formula; system; theory; remark; BE(I 3d5/2) relative to E_vac of the surface prior to adsorption (single-line experimental calibration) [eV]
α-cristobalite SiO2(101) with 4.9 single silanols per nm²; "I atom (bonded to Ta; one of 5 alike) of intact adsorbed TaI5, coverage 0.61 per nm²"; PBEsol ΔSCF on r2SCAN+rVV10 geometries; its lab check passed, but had no case like this; 625.27